Within DFT (r2SCAN), FeO<sub>2</sub> (iron dioxide) (I4<sub>1</sub>/amd) is found to have a maximum atomic magnetic moment μ<sub>max</sub> of 2.88 μ_B, a magnetisation μ<sub>0M</sub> of 0.00 T, an absolute spin polarisation at the Fermi level of 0.00 % and an energy change from FM to the most stable non-FM ordering of -20 meV per magnetic atom.
Within phonons at Γ and the response to a field (r²SCAN+rVV10), NaBaCdBi (F-43m) (temperature: 300, bands: hse06, carriers: holes, doping: 19) is found to have a static relative permittivity supplied to AMSET of 49.5 and a polar phonon effective energy ħω_eff of 11 meV.
K<sub>2</sub>SnSb<sub>2</sub> (Ibam) was studied in r²SCAN+rVV10, where its E<sub>form</sub> equals -0.44 eV per atom.
LiCu<sub>2</sub>VS<sub>4</sub> (P-42m) (temperature: 300) was studied in DFT (r2SCAN), where its maximum directional lattice thermal conductivity at 300 K from the Boltzmann transport equation with r2SCAN equals 10.09 W/(m K), its isotropic average of the lattice thermal conductivity tensor at 300 K without isotopic disorder (phonon Boltzmann equation, r2SCAN meta-GGA) equals 8.08 W/(m K), its four-phonon scattering fraction for heat-carrying modes at 300 K from the Boltzmann transport equation with r2SCAN equals 15.3 %, its r2SCAN BTE mean free path Λ<sub>50</sub> at 50% thermal conductivity accumulation at 300 K equals 77.6 nm, its r2SCAN phonon thermal conductivity in the a direction at 300 K from Boltzmann transport theory equals 10.09 W/(m K) and its lattice thermal conductivity along the b axis at 300 K (BTE, r2SCAN) equals 10.09 W/(m K).
Within G₀W₀@HSE06 with spin-orbit coupling, zincblende zinc polonide (start: HSE06) is found to have an energy margin of the topological classification (G0W0) of 0.16 eV and an E<sub>inv</sub> (G0W0, negative for inverted bands) of -0.16 eV.
Within r²SCANh, ZrZnPN (P3m1) is found to have a net magnetic moment μ of 0.00 μB/atom.
Within Meep, on r²SCAN with the gap of HSE06, MgPdCl<sub>4</sub> (P-1) is found to have an extinction ratio of the wire grid at 193 nm of 17.9 dB and a TM transmittance of the wire-grid polarizer at 193 nm of 37 %.
Within G₀W₀@r²SCAN, Sc<sub>3</sub>SeS<sub>3</sub> (Cc) is found to have an excited-electron lifetime at 2 eV from one-shot GW of 1.7 fs, a G0W0 electron inelastic mean free path at 2 eV of 0.2 nm, a G0W0 electron inelastic mean free path at 5 eV of 0.8 nm, a G0W0 hole lifetime at 2 eV of 20.1 fs and an inelastic mean free path (IMFP) of 2 eV holes from G₀W₀ of 4.1 nm.
Within DFT (r2SCAN), SnTa<sub>2</sub>MoSe<sub>3</sub>S<sub>3</sub> (P-1) is found to have a calculated energy gap of 0.54 eV.
Pd<sub>4</sub>Be<sub>7</sub>Si (P-3m1) was studied in DFT (r2SCAN), where its mass density equals 6.91 g/cm³, its decomposition energy (negative if stable) equals 44 meV per atom, its cohesive energy of the solid equals 4.37 eV per atom and its DOS(E<sub>F</sub>) equals 0.27 per eV per atom.
Within DFT (r2SCAN), Sr2PbZr3O9 (Pnma) (temperature: 300) is found to have a four-phonon scattering fraction for heat-carrying modes at 300 K from the Boltzmann transport equation with r2SCAN of 8.2 % and a r2SCAN BTE mean free path Λ<sub>50</sub> at 50% thermal conductivity accumulation at 300 K of 12.8 nm.
Within DFT (r2SCAN), the (110) surface of TiCr2SiB4 (Pmmm) is found to have a specific surface energy of 2.36 J m⁻².
Within DFT (r2SCAN), Ta4MoC4 (I4/m) is found to have a mass density of 13.46 g/cm³, a decomposition energy (negative if stable) of -10 meV per atom, a cohesive energy of the solid of 8.17 eV per atom and a DOS(E<sub>F</sub>) of 0.24 per eV per atom.
Within r²SCAN+rVV10, ZnInGa<sub>3</sub>ON<sub>4</sub> (R3m) is found to have a net magnetic moment μ of 0.00 μB/atom.
Within DFT (r2SCAN), Mn<sub>2</sub>FeC (P2<sub>1</sub>/c) is found to have a cell volume per atom of 10.3 Å3/atom.
Ba<sub>4</sub>Pt (Cmmm) was studied in r²SCAN+rVV10, where its cell volume per atom equals 52.4 Å3/atom.
The (11-1) surface of K3LiCuSiAs3 (P21/m) was studied in r²SCAN+rVV10, where its specific surface energy equals 0.52 J m⁻².
Within DFT (r2SCAN), Fe<sub>2</sub>Pd (011) (Immm) is found to have a specific surface energy of 1.84 J m⁻².
Within r²SCAN+rVV10, K<sub>2</sub>Li<sub>2</sub>Ba<sub>4</sub>Ag<sub>4</sub>Po<sub>3</sub>Te<sub>9</sub> (Pmm2) (wavelength: 633, thickness: 10) is found to have a CIE a* of 36, a b* color value (+ yellow, − blue) of -1, a C* of 36, a solar absorptance of a flat surface of 50 %, a visible light transmittance of a film 10 nm thick of 87 % and a bandwidth of hyperbolic dispersion of 1.74 eV.
MgHgCd<sub>2</sub>S<sub>4</sub> (I-42m) was studied in r²SCAN, without spin-orbit coupling, over all directions, where its conduction-band effective mass equals 0.20 mₑ.
Ag4Al (I4/m) was studied in DFT (r2SCAN), where its shear modulus μ equals 23 GPa and its elastic modulus (E) equals 65 GPa.
Within hybrid DFT (HSE06), Na<sub>2</sub>NiC<sub>4</sub> (C2/m) is found to have a clamped-ion dielectric permittivity ε(∞) of 4.22, a frequency of the softest optical mode at the Brillouin-zone center of 82 cm^-1 and a frequency of the highest optical mode at the Γ point (LO–TO splitting included) of 2035 cm^-1.
NaBiTeSe (R3m) (temperature: 900, bands: hse06, carriers: holes, doping: 19) was studied in strained cells' levels (r²SCAN, without spin-orbit coupling), where its valence-band deformation potential equals 1.5 eV.
Cs<sub>8</sub>Zn<sub>3</sub>BeTi<sub>4</sub>O<sub>16</sub> (Pm) was studied in DD-RSH-CAM with spin-orbit coupling, where its calculated energy gap equals 7.19 eV.
Within DFT (r2SCAN), Cd<sub>2</sub>Ge<sub>2</sub>AsP<sub>3</sub> (C2) is found to have a cell volume per atom of 23.1 Å3/atom.
GaAs<sub>3</sub> (Pm) (treated as non-magnetic) was studied in r²SCAN+rVV10, where its cell volume per atom equals 23.8 Å3/atom.
Within optB86b-vdW, KTl<sub>3</sub>Te<sub>2</sub>SeS (P2<sub>1</sub>) is found to have a mass density of 6.95 g/cm³ and a decomposition energy (negative if stable) of 72 meV per atom.
Within DFT (r2SCAN), Cd2ZnI6 (P21/c) is found to have a net magnetic moment μ of 0.00 μB/atom.
layered perovskite strontium pyroniobate (Cmc2<sub>1</sub>) was studied in DFT (r2SCAN), where its clamped-ion dielectric permittivity ε(∞) equals 4.36, its frequency of the softest optical mode at the Brillouin-zone center equals 50 cm^-1, its frequency of the highest optical mode at the Γ point (LO–TO splitting included) equals 867 cm^-1 and its average polar-mode frequency ⟨ω⟩ equals 93 cm^-1.
Within DFT (r2SCAN), RbK₃Hg₄Sb₄Te₁₀Se₂ (Pm) is found to have a bulk modulus B<sub>0</sub> of 13 GPa.
Within AMSET without the carriers' screening of phonons (r²SCAN's bands fitted to HSE06's, with spin-orbit coupling), RbTlIn<sub>2</sub>Se<sub>4</sub> (I422) (temperature: 600, bands: hse06, carriers: electrons, doping: 19) is found to have a Seebeck coefficient calculated with AMSET at 600 K and an electron concentration of 10¹⁹ cm⁻³ of -395 μV/K, an AMSET-calculated power factor (PF) at 600 K, maximised over electron concentration of 8.3 μW/(cm K²), a (S²σ)_max along the best-performing axis (n-type, T = 600 K, AMSET) of 12.5 μW/(cm K²), a ratio of the maximum n-type power factor along the best axis to the worst-axis power factor at the same carrier concentration (AMSET, 600 K) of 2.0 and a peak dimensionless figure of merit for electron carriers at 600 K with an assumed phonon thermal conductivity κ<sub>ph</sub> of 0.36.
Sc<sub>2</sub>Ta<sub>2</sub>C<sub>3</sub>N (I4/mmm) was studied in DFT (r2SCAN), where its cell volume per atom equals 11.3 Å3/atom.